Relaxed structures from a DFT study of N on O's site next to Sr on Hf's site in HfZrO4 (Pc); polar orthorhombic phase, Hf and Zr in alternate (001) planes, at a 4-fold site of O

They can include metastable forms, forms that only their symmetry keeps from distorting, and reference structures, such as a clean host or a free molecule. Many lattices were held, and may come from another functional. Learned potentials proposed many of the starting structures, and made any amorphous part.

A supercell with the defect (15 Hf, 1 N, 63 O, 1 Sr and 16 Zr atoms, charge -1), relaxed in r2SCAN:
96
Lattice="10.5309 0 -0.0159 -0.0154 5.0511 10.1562 5.2654 -10.1022 -0.008" pbc="T T T"
Hf 5.451 -8.962 0.008
Hf 10.712 -8.921 -0.016
Hf 8.1 -6.204 -0.005
Hf 13.37 -6.213 -0.011
Hf 5.453 -3.837 0.031
Hf 2.81 -1.173 0.017
Hf 8.096 -1.151 0.023
O 11.976 -5.212 1.217
O 9.315 -4.838 1.238
O 6.667 -0.172 1.217
O 4.053 0.208 1.24
O 6.683 -5.251 1.292
O 4.069 -4.858 1.288
O 1.424 -0.18 1.259
O 9.325 0.19 1.258
O 8.568 -7.225 1.734
O 5.944 -7.947 1.805
O 11.213 -7.917 1.754
O 13.854 -7.213 1.797
O 11.203 -2.878 1.795
O 3.288 -2.167 1.81
O 5.913 -2.896 1.882
O 8.565 -2.124 1.858
Zr 5.104 -6.242 2.535
Zr 10.351 -6.227 2.511
Zr 13.01 -3.882 2.509
Zr 7.717 -3.849 2.529
Zr 10.347 -1.185 2.533
Zr 2.467 1.205 2.525
Zr 5.1 -1.16 2.56
Zr 7.7 1.193 2.572
O 3.715 0.069 3.724
O 6.499 -5.252 3.811
O 11.731 -5.23 3.779
O 3.847 -4.879 3.808
O 9.107 -4.745 3.795
O 6.588 -0.33 3.756
O 1.167 -0.178 3.792
O 9.136 0.233 3.821
O 9.684 -7.09 4.181
O 12.499 -7.842 4.268
O 12.403 -2.938 4.346
O 4.473 -2.249 4.338
O 15.11 -7.188 4.393
O 7.172 -2.898 4.427
O 9.818 -2.153 4.386
O 1.894 2.165 4.365
Hf 2.677 -1.193 4.931
Hf 8.065 -6.219 5.018
Hf 13.316 -6.219 5.037
Hf 5.422 -3.882 5.041
Hf 10.657 -3.903 5.043
Hf 8.048 -1.149 5.065
Hf 10.672 1.183 5.066
Sr 5.275 1.153 5.232
O 6.646 -5.297 6.344
O 11.898 -5.274 6.319
O 9.272 -4.914 6.318
O 14.516 -4.759 6.336
O 11.856 -0.207 6.274
O 9.299 0.203 6.34
N 3.839 -0.455 6.541
O 6.795 -0.284 6.502
O 3.416 2.696 6.774
O 5.918 -2.953 6.883
O 11.264 -2.892 6.861
O 8.626 -2.225 6.879
O 0.682 2.149 6.938
O 8.593 2.923 6.878
O 3.302 -1.808 7
O 6.017 2.165 7.279
Zr 10.343 -6.251 7.637
Zr 15.621 -6.22 7.58
Zr 7.724 -3.901 7.578
Zr 12.948 -3.898 7.615
Zr 10.346 -1.187 7.576
Zr 2.437 1.098 7.626
Zr 7.775 1.206 7.665
Zr 5.332 -1.268 7.794
O 11.791 -5.219 8.843
O 6.498 -5.245 8.894
O 9.109 -4.857 8.872
O 14.397 -4.842 8.879
O 11.767 -0.216 8.867
O 9.172 0.189 8.891
O 6.558 -0.138 9.001
O 3.91 0.236 8.97
O 7.11 -2.793 9.346
O 12.445 -2.857 9.402
O 9.797 -2.194 9.417
O 1.929 2.178 9.446
O 9.823 2.881 9.438
O 4.54 -2.207 9.519
O 4.563 2.933 9.52
O 7.249 2.167 9.622
Hf 10.715 1.18 10.134

A supercell with the defect (15 Hf, 1 N, 63 O, 1 Sr and 16 Zr atoms, charge -1), relaxed in HSE06:
96
Lattice="10.5309 0 -0.0159 -0.0154 5.0511 10.1562 5.2654 -10.1022 -0.008" pbc="T T T"
Hf 5.449 -8.957 0.018
Hf 10.709 -8.915 -0.004
Hf 8.098 -6.206 0
Hf 13.373 -6.221 -0.003
Hf 10.731 -3.87 -0.016
Hf 5.451 -3.837 0.043
Hf 2.811 -1.181 0.026
Hf 8.097 -1.161 0.034
O 11.989 -5.202 1.221
O 9.328 -4.853 1.246
O 6.685 -0.157 1.22
O 4.071 0.19 1.247
O 6.697 -5.239 1.303
O 4.081 -4.871 1.3
O 1.441 -0.166 1.266
O 9.343 0.173 1.264
O 11.226 -7.903 1.745
O 8.582 -7.245 1.715
O 5.957 -7.93 1.792
O 13.87 -7.231 1.783
O 11.215 -2.864 1.781
O 3.303 -2.186 1.799
O 8.58 -2.143 1.846
O 5.928 -2.879 1.87
Zr 5.102 -6.244 2.546
Zr 10.349 -6.231 2.522
Zr 13.005 -3.882 2.517
Zr 7.716 -3.846 2.543
Zr 10.349 -1.19 2.544
Zr 2.464 1.21 2.533
Zr 5.101 -1.165 2.57
Zr 7.701 1.194 2.579
O 3.705 0.06 3.722
O 6.485 -5.242 3.818
O 11.714 -5.218 3.781
O 3.833 -4.888 3.814
O 9.094 -4.755 3.804
O 6.584 -0.323 3.755
O 1.158 -0.17 3.798
O 9.125 0.224 3.825
O 12.491 -7.825 4.247
O 9.66 -7.103 4.164
O 7.146 -7.928 4.342
O 12.391 -2.922 4.327
O 4.468 -2.255 4.33
O 15.101 -7.199 4.376
O 7.161 -2.888 4.411
O 9.807 -2.162 4.37
Hf 2.674 -1.189 4.938
Hf 8.062 -6.226 5.03
Hf 13.316 -6.226 5.045
Hf 5.42 -3.876 5.053
Hf 10.656 -3.897 5.051
Hf 8.045 -1.151 5.072
Hf 10.669 1.186 5.077
Sr 5.274 1.155 5.232
O 11.908 -5.261 6.322
O 9.28 -4.927 6.325
O 14.524 -4.762 6.35
O 11.861 -0.195 6.281
O 9.305 0.192 6.347
O 6.653 -5.284 6.355
N 3.837 -0.46 6.549
O 6.8 -0.275 6.51
O 11.28 -2.878 6.849
O 3.422 2.683 6.77
O 5.932 -2.936 6.873
O 8.636 -2.24 6.865
O 0.694 2.165 6.926
O 8.611 2.908 6.864
O 3.32 -1.801 6.984
O 6.04 2.191 7.249
Zr 10.339 -6.256 7.643
Zr 15.62 -6.22 7.591
Zr 7.721 -3.898 7.591
Zr 12.939 -3.908 7.628
Zr 10.344 -1.191 7.583
Zr 2.435 1.096 7.635
Zr 7.77 1.208 7.672
Zr 5.33 -1.266 7.796
O 11.77 -5.206 8.843
O 6.48 -5.232 8.899
O 9.091 -4.87 8.877
O 14.378 -4.859 8.886
O 11.756 -0.206 8.867
O 9.161 0.178 8.894
O 6.545 -0.131 9.004
O 3.899 0.226 8.979
O 7.103 -2.781 9.331
O 12.437 -2.848 9.388
O 9.789 -2.204 9.399
O 1.92 2.186 9.433
O 9.816 2.868 9.423
O 4.532 -2.221 9.498
O 4.554 2.917 9.501
O 7.237 2.176 9.603

A supercell with the defect (15 Hf, 1 N, 63 O, 1 Sr and 16 Zr atoms, charge -1), relaxed in PBEsol:
96
Lattice="10.5309 0 -0.0159 -0.0154 5.0511 10.1562 5.2654 -10.1022 -0.008" pbc="T T T"
Hf 5.452 -8.964 0.007
Hf 8.101 -6.205 -0.006
Hf 13.371 -6.213 -0.013
Hf 5.452 -3.836 0.033
Hf 2.811 -1.174 0.016
Hf 8.098 -1.151 0.022
O 11.975 -5.213 1.225
O 9.314 -4.839 1.247
O 6.667 -0.171 1.224
O 4.053 0.207 1.247
O 6.681 -5.252 1.299
O 4.068 -4.859 1.295
O 1.425 -0.18 1.266
O 9.325 0.189 1.266
O 11.218 -7.912 1.749
O 8.573 -7.23 1.732
O 5.949 -7.944 1.801
O 13.858 -7.219 1.794
O 11.208 -2.875 1.791
O 3.294 -2.172 1.806
O 5.917 -2.892 1.879
O 8.569 -2.131 1.853
Zr 5.101 -6.243 2.533
Zr 10.347 -6.227 2.512
Zr 7.712 -3.852 2.528
Zr 13.007 -3.883 2.509
Zr 10.343 -1.186 2.533
Zr 2.465 1.203 2.525
Zr 5.097 -1.158 2.559
Zr 7.696 1.191 2.57
O 3.715 0.069 3.725
O 6.497 -5.254 3.813
O 11.728 -5.232 3.783
O 3.844 -4.879 3.81
O 9.104 -4.748 3.799
O 6.583 -0.33 3.759
O 1.164 -0.177 3.795
O 9.132 0.232 3.825
O 9.685 -7.096 4.181
O 12.495 -7.845 4.262
O 12.403 -2.941 4.339
O 4.473 -2.246 4.334
O 15.109 -7.188 4.384
O 7.171 -2.899 4.418
O 9.816 -2.153 4.379
O 1.894 2.163 4.359
Hf 2.676 -1.192 4.93
Hf 8.066 -6.22 5.018
Hf 13.315 -6.222 5.036
Hf 5.422 -3.883 5.038
Hf 10.658 -3.902 5.042
Hf 8.049 -1.148 5.064
Hf 10.672 1.183 5.066
Sr 5.275 1.147 5.237
O 11.898 -5.27 6.327
O 9.271 -4.915 6.324
O 14.518 -4.759 6.345
O 11.857 -0.206 6.282
O 9.299 0.203 6.347
O 6.645 -5.295 6.351
N 3.835 -0.46 6.549
O 6.797 -0.28 6.511
O 3.419 2.693 6.774
O 5.924 -2.947 6.875
O 11.271 -2.884 6.854
O 8.63 -2.228 6.875
O 0.687 2.154 6.933
O 8.6 2.918 6.873
O 3.311 -1.8 7.002
O 6.026 2.177 7.268
Zr 10.338 -6.247 7.636
Zr 15.618 -6.217 7.58
Zr 7.719 -3.902 7.577
Zr 12.942 -3.899 7.615
Zr 10.342 -1.183 7.575
Zr 2.433 1.099 7.624
Zr 7.772 1.207 7.668
Zr 5.335 -1.269 7.798
O 11.789 -5.218 8.845
O 6.498 -5.245 8.896
O 9.106 -4.855 8.876
O 14.396 -4.841 8.883
O 11.763 -0.216 8.871
O 9.169 0.189 8.896
O 6.555 -0.135 9.006
O 3.907 0.234 8.971
O 7.107 -2.792 9.336
O 12.443 -2.858 9.395
O 9.795 -2.192 9.41
O 1.931 2.174 9.442
O 9.824 2.883 9.431
O 4.54 -2.208 9.517
O 4.563 2.934 9.51
O 7.248 2.166 9.615
Hf 10.697 -3.87 10.138
Hf 10.717 1.179 10.134

A supercell with the defect (15 Hf, 1 N, 63 O, 1 Sr and 16 Zr atoms, charge -1), relaxed in RPBE:
96
Lattice="10.5309 0 -0.0159 -0.0154 5.0511 10.1562 5.2654 -10.1022 -0.008" pbc="T T T"
Hf 5.452 -8.964 -0.004
Hf 8.104 -6.21 -0.01
Hf 5.456 -3.836 0.016
Hf 2.808 -1.172 0.008
Hf 8.096 -1.147 0.012
O 11.958 -5.227 1.216
O 9.3 -4.824 1.235
O 6.65 -0.186 1.217
O 4.033 0.228 1.236
O 6.664 -5.264 1.283
O 4.051 -4.842 1.276
O 1.403 -0.196 1.254
O 9.304 0.208 1.255
O 5.929 -7.961 1.828
O 11.201 -7.928 1.77
O 8.555 -7.207 1.768
O 13.839 -7.2 1.815
O 11.192 -2.89 1.816
O 3.273 -2.151 1.834
O 5.9 -2.906 1.897
O 8.552 -2.111 1.877
Zr 5.098 -6.237 2.519
Zr 10.35 -6.222 2.504
Zr 7.711 -3.852 2.511
Zr 13.005 -3.886 2.498
Zr 5.097 -1.152 2.548
Zr 10.341 -1.18 2.52
Zr 2.461 1.196 2.513
Zr 7.693 1.191 2.565
O 3.729 0.088 3.72
O 6.508 -5.265 3.795
O 11.746 -5.245 3.77
O 3.858 -4.866 3.794
O 9.115 -4.73 3.778
O 6.585 -0.337 3.751
O 1.174 -0.187 3.778
O 9.143 0.243 3.809
O 9.73 -7.06 4.214
O 12.515 -7.877 4.294
O 15.13 -7.166 4.407
O 12.43 -2.966 4.369
O 7.19 -2.916 4.439
O 4.495 -2.227 4.35
O 9.84 -2.135 4.401
O 1.924 2.141 4.382
Hf 2.683 -1.195 4.918
Hf 8.068 -6.217 5.006
Hf 13.314 -6.222 5.025
Hf 5.422 -3.885 5.029
Hf 10.658 -3.905 5.034
Hf 8.048 -1.148 5.054
Hf 10.674 1.184 5.055
Sr 5.271 1.152 5.229
O 6.634 -5.309 6.336
O 11.88 -5.295 6.319
O 9.258 -4.9 6.315
O 14.5 -4.749 6.327
O 11.845 -0.22 6.269
O 9.286 0.217 6.334
N 3.826 -0.442 6.538
O 6.779 -0.289 6.489
O 3.408 2.706 6.791
O 5.905 -2.966 6.903
O 11.254 -2.903 6.879
O 8.613 -2.212 6.902
O 11.202 2.14 6.941
O 8.576 2.933 6.899
O 3.296 -1.798 7.015
O 5.992 2.139 7.305
Zr 10.339 -6.252 7.627
Zr 15.617 -6.216 7.568
Zr 7.72 -3.906 7.568
Zr 12.943 -3.906 7.601
Zr 10.343 -1.181 7.565
Zr 2.435 1.096 7.613
Zr 7.771 1.199 7.654
Zr 5.327 -1.259 7.777
O 11.806 -5.239 8.835
O 6.51 -5.264 8.88
O 9.123 -4.844 8.86
O 14.409 -4.824 8.866
O 11.774 -0.23 8.859
O 9.18 0.202 8.88
O 6.569 -0.155 8.989
O 3.92 0.25 8.95
O 12.464 -2.877 9.41
O 7.138 -2.828 9.374
O 9.817 -2.173 9.432
O 4.563 -2.182 9.536
O 1.95 2.156 9.46
O 9.843 2.907 9.455
O 4.582 2.96 9.54
O 7.273 2.144 9.636
Hf 10.699 -3.873 10.128
Hf 13.353 -1.158 10.132
Hf 10.715 1.181 10.125
